Calculated properties

When a complex of a germanium-on-aluminum substitution and a fluorine-on-oxygen substitution in α-Al2O3 (energetically preferred configuration in each charge state) is calculated with HSE06 (remark: the pair may not be bound; its two charges lie on unlike sites or axes; not checked against measurements), the defect level E(+2/0) − E_v, hydrostatic strain with ΔV/V₀ = -1.5% is 4.731 eV, the defect level E(+2/0) − E_v, hydrostatic strain with ΔV/V₀ = +1.5% is 4.561 eV, the (+2/0) charge transition level above the VBM at -2% biaxial strain in the (001) plane is 4.821 eV, the (+2/0) charge transition level above the VBM at +2% biaxial strain in the (001) plane is 4.251 eV, the (+2/0) charge transition level above the VBM at -1% strain under uniaxial stress along [100], most favorable defect orientation is 4.679 eV and the (+2/0) charge transition level above the VBM at +1% strain under uniaxial stress along [100], most favorable defect orientation is 4.584 eV.
We ran optB88-vdW//rev-vdW-DF2 on N2H4 adsorbed on Rh(211) precovered with 2.8 CH2CHCH2 per nm² (1.07 nm² cell) (remark: the same calculation in rev-vdW-DF2 missed its lab check on clean surfaces) and found that its adsorption energy (negative values indicate binding) is -1.28 eV and its ΔE_ads relative to the clean surface (positive = weaker adsorption) is 0.47 eV.
When an O atom (bonded to 1 Ga and 3 Zn; 2.97 Å from the defect) at an O vacancy holding two H (charge +2; as one H on metal and a hydroxyl; the missing O was bonded to 2 Ga and 1 Zn; nearest metals Ga at 1.8 Å, Zn at 2.2 Å, Ga at 2.9 Å, Zn at 3.1 Å and Ga at 3.2 Å) in amorphous gallium zinc oxide with an atomic Ga:Zn ratio of 1:1 is calculated with LAK on r2SCAN geometries (remark: such values missed their lab check; a learned potential made the glass; the sign means little, as η is near 1), the ¹⁷O quadrupole coupling C_Q (eQV_zz/h) is 2.68 MHz.
When an In atom (bonded to 5 O; to 6 O without the defect; 2.06 Å from the defect) at an O vacancy (charge 0; the missing O was bonded to 3 In; nearest metals In at 1.6 Å, In at 2.0 Å, In at 2.1 Å, Zn at 3.6 Å and Zn at 3.6 Å) in amorphous In-Zn oxide (In:Zn = 2:1) is calculated with HSE06 on r2SCAN geometries (remark: such values missed their lab check, which had only other elements; a learned potential made the glass), the ¹¹⁵In quadrupolar coupling constant C_Q is -202 MHz.
We ran optB86b-vdW on r2SCAN geometries on molybdenum diffusing by the vacancy mechanism in RhSi in Pnma (replacing rhodium, paired with a rhodium vacancy, b the shortest and c the longest axis) (remark: not checked against measurements) and found that its E_b(solute–vacancy), with E_b > 0 for attraction is 0.23 eV.
We ran r2SCAN ΔSCF on r2SCAN+rVV10 geometries on a Cl atom (in Cl2Ga; bonded to Ga) of reacted GaCl3 (split into Cl2Ga (on Ir) and Cl (on Ir)) on Ir(111), with a quarter layer of O in fcc hollows (2×2) (coverage 0.98 per nm²) (remark: its lab check passed, but had no case like this; other products may be lower) and found that its binding energy of the Cl 2p3/2 photoemission line (zero at the Fermi level, calibrated using one measured line) is 198.05 eV.
We ran ωB97X-D3(BJ) on the gas-phase protolysis Sn(NH2)Cl + NH3 → Sn(NH2)2 + HCl and found that its Sn–N internuclear separation for the new bond in the first-listed product is 2.01 Å, its Mayer bond order (MBO) of the newly formed Sn–N bond in the first product is 0.95, its partial atomic charge (Hirshfeld) on Sn in product 1 is 0.38 e, its r(H–Cl) for the bond formed in the second product is 1.28 Å and its Mayer bond index for the H-Cl bond formed in the second product is 0.99.
When an O atom (neighbours Ga at 1.83 Å (which has 4 O), Ga at 1.85 Å (4 O); 3.94 Å from the defect) at an O vacancy holding one H (charge -1; as H on metal; the missing O was bonded to 3 Ga; nearest metals Ga at 1.4 Å, Ga at 1.7 Å, Ga at 2.1 Å, Ga at 3.1 Å and Ga at 3.5 Å) in Ga2O3 in the amorphous state is calculated with r2SCAN (remark: such values missed their lab check; a learned potential made the glass; metals trap two of the electrons), the ¹⁷O quadrupole coupling C_Q (eQV_zz/h) is 4.61 MHz and the η_Q is 0.62.
When vacancy-compensated Ba-doped Pca2₁ Hf0.5Zr0.5O2, Ba on 3.12% of cation sites and vacancies on 1.56% of O sites (film orientation (111), biaxial strain -1%, one Zr16Hf15BaO63 SQS, switching path: uniform, via Pbcm, oxygen through the cation planes) is calculated with r2SCAN (remark: not checked against measurements), the ferroelectric switching barrier is 147.7 meV per formula unit, the end-point energy difference of the switching path (final minus initial) at fixed dopant arrangement is -1.3 meV per formula unit and the spontaneous polarization P_s (half the switched charge along c) is 64.2 μC/cm².
When the aqueous cleavage of the Si-O bond of SiF3-OSiF3 (a cluster model of SiO2) by H3PO4 (3 further explicit waters, etchant at 1 mol/L, associative path) is calculated with LC-ωPBE-D3(BJ)/SMD//B3LYP-D4 (remark: this method missed its lab check; the change with temperature is unreliable), the base-10 logarithm of the per-bond Eyring rate in s⁻¹ at 80 °C and an etchant concentration of 1 mol L⁻¹ is 6.4 and the base-10 logarithm of the per-bond Eyring rate in s⁻¹ at 160 °C and an etchant concentration of 1 mol L⁻¹ is 5.5.
We ran PBEsol on the band of the antisymmetric Si-H stretch of SiH3 bonded to Si (2 modes per cell) at the reacting site after the step SiH3CH3(g) → SiH3* + CH3* (at the two atoms of one dimer (bare Si and bare Si)) on H/Si(001)-(2×1) (fully covered apart from the reacting sites) (simulation cell of 2.4 nm²) (remark: not checked against measurements; the product may have lower forms; rough, from few k-points) and found that its integrated IR absorption intensity per cell, summed over both in-plane polarisations is 200 km/mol.
When an O atom (neighbours Ga at 1.85 Å (which has 4 O), In at 2.10 Å (5 O), In at 2.19 Å (5 O), In at 2.64 Å (6 O)) in amorphous indium gallium oxide with an atomic In:Ga ratio of 3:1 (quenched structure 6, no defects, broadening of 1 eV, energy axis shifted so the ZnO peak matches experiment) is calculated with LAK with a full core hole on r2SCAN geometries (remark: such values missed their lab check; a learned potential made the glass), the oxygen K-edge XAS onset (0.25 Mb cross-section threshold) is 531.97 eV, the centre of gravity of the oxygen K-edge X-ray absorption spectrum over 528–548 eV is 538.24 eV, the O K-edge XANES peak energy (peak 1 of 3) is 534.4 eV, the O K-edge XAS peak position (peak 2 of 3) is 538.3 eV and the photon energy at the 3rd of 3 O K-edge absorption maxima is 542.5 eV.
We ran r2SCAN on V diffusion along the Σ7 (21-30)[0001] symmetric tilt grain boundary in hcp Ru (remark: this method missed its lab check) and found that its Q ∥ [0001] (incl. any defect formation) is 2.22 eV and its Q ∥ [4-510] (incl. any defect formation) is 3.52 eV.
When a Ga atom (bonded to 4 O at 1.81 to 1.85 Å) in amorphous multicomponent oxide with In, Ga and Zn cations in a mole ratio of 1:1:4 (melt-quench model no. 6, without defects) is calculated with LAK on r2SCAN geometries (remark: such values missed their lab check; a learned potential made the glass), the ⁷¹Ga quadrupolar coupling constant C_Q is 14.8 MHz.
We ran PBEsol on diffusion of the Ta vacancy along the Σ7 (21-30) twin boundary in WC-type TaN (remark: not checked against measurements) and found that its E_m along [0001] is 1.23 eV, its E_m along [4-510] is 4.23 eV, its lowest activation energy for migration along the boundary minus that in the bulk is -0.65 eV and its migration barrier in the easiest direction minus the bulk's, plus the segregation energy is -0.49 eV.
When an In atom (bonded to 5 O; 3.55 Å from the defect) at an O vacancy holding one H (charge -1; as H on metal; the missing O was bonded to 2 In and 1 Ga; nearest metals Ga at 1.9 Å, In at 2.2 Å, In at 2.3 Å, In at 3.0 Å and In at 3.6 Å) in amorphous indium gallium oxide with an atomic In:Ga ratio of 2:1 is calculated with r2SCAN (remark: such values missed their lab check, which had only other elements; a learned potential made the glass; it may ionize in a larger cell; metals trap two of the electrons, and in HSE06 such forms are almost never as stable as charge +1; includes a lasting rearrangement of the glass), the ¹¹⁵In quadrupolar coupling constant C_Q is 248 MHz and the η_Q is 0.45.
We ran r2SCAN on r2SCAN+rVV10 geometries on an O atom (in a molecule with no bond to the surface; bonded to C and Si; accepting an H bond from N; one of 3 alike) of intact adsorbed SiPh(OMe)3 on β-Si3N4(0001) with 6.0 NH2 and 6.0 NH per nm² (coverage 0.67 per nm²) and found that its atoms-in-molecules (AIM) charge on O in the ground state is -1.39 e, its Bader charge on O in the core-hole state, including the charge of the hole is -0.79 e and its number of electrons gained by the adsorbate on core-hole formation from Bader analysis, which overestimates the charge transfer is 0.05.
When an O atom (bonded to 3 Ga; 2.91 Å from the defect) at an O vacancy holding one H (charge +1; as H on metal; the missing O was bonded to 2 Ga and 1 Zn; nearest metals Zn at 1.6 Å, Ga at 1.7 Å, Ga at 3.1 Å, Ga at 3.1 Å and Ga at 3.3 Å) in amorphous multicomponent oxide with In, Ga and Zn cations in a mole ratio of 1:4:1 is calculated with HSE06 on r2SCAN geometries (remark: such values missed their lab check; a learned potential made the glass), the ¹⁷O quadrupole coupling C_Q (eQV_zz/h) is 5.69 MHz.
When hydrogen interstitial defect in amorphous In-Hf-Zn oxide of metal composition In:Hf:Zn = 3:1:2 (realization no. 4 of the 145-atom cell, electron chemical potential at the CBM, atomic reference ½H2) is calculated with HSE06 (relaxed in HSE06) (remark: a learned potential made the glass; not checked against measurements; includes a lasting rearrangement of the glass), the ΔE_f of OH adjacent to two trapped electrons at its lowest-energy site (q = -1) is -0.06 eV.
We ran HSE06 ΔSCF on r2SCAN+rVV10 geometries on a surface Hf atom (bonded to 6 O, and to N of the adsorbate; 1.9 Å below the adsorbate-free surface's top heavy atom) beside the adsorbed product of the step O-H* + SiH2(NEt2)2 → O-SiH2(NEt2)* + HNEt2 on (-111) face of monoclinic-phase HfO2 hydroxylated to 2.3 terminal and 2.3 bridging OH nm⁻² with 2.3 coadsorbed H2O nm⁻² (adsorbed at an areal density of 0.76/nm²) (remark: its lab check passed, but had no case like this; its calibration, in a metal, may not carry over; the product may have lower forms; less sure for a transition metal in a compound) and found that its Hf 4f7/2 binding energy (referenced to the vacuum level of the adsorbate-free surface, calibrated to one measured line) is 21.22 eV.
When a single Y atom adsorbed on monolayer WS2 is calculated with r2SCAN+rVV10 (remark: this method missed its lab check on metal adatoms), the energy change on adsorbing an isolated atom on the surface (negative if bound) is -1.966 eV.
We ran G0W0@ωB97X-D3(BJ)//ωB97X-D3(BJ) on gaseous Hf(NiPr2)(OMe)3 (name: (diisopropylamido)trimethoxohafnium) (remark: not checked against measurements) and found that its ionisation energy of occupied level 7, counted from the highest, degenerate levels grouped is 11.4 eV, its ionisation energy of occupied level 8, counted from the highest, degenerate levels grouped is 11.9 eV, its ionisation energy of occupied level 9, counted from the highest, degenerate levels grouped is 12.4 eV, its ionisation energy of occupied level 10, counted from the highest, degenerate levels grouped is 12.8 eV, its ionisation energy of occupied level 11, counted from the highest, degenerate levels grouped is 13.5 eV and its ionisation energy of occupied level 12, counted from the highest, degenerate levels grouped is 14.0 eV.
We ran binary-encounter-Bethe (BEB) theory on Hartree-Fock orbitals with an ωB97M-V threshold on gaseous CuH(dmap) (name: (1-dimethylamino-2-propoxo)hydridocopper) (remark: not checked against measurements) and found that its rate coefficient for ionization by electron impact (Maxwell–Boltzmann distribution, k_BT_e = 2 eV) is 4.3e-16 m³/s.
We ran LAK ΔSCF on r2SCAN geometries on a Ga atom (with a share of the trapped electrons; neighbours O at 1.85, 1.90 and 1.92 Å; nearest metal Ga at 2.44 Å; 1.75 Å from the defect) at an O vacancy (charge 0; the missing O was bonded to 1 In and 2 Ga; nearest metals Ga at 1.6 Å, Ga at 1.8 Å, In at 2.5 Å, Ga at 3.0 Å and Zn at 3.2 Å) in amorphous multicomponent oxide with In, Ga and Zn cations in a mole ratio of 1:3:2 (remark: not checked against measurements; a learned potential made the glass) and found that its Ga 2p core-level binding energy shift relative to the Ga average in the defect-free film is -0.51 eV.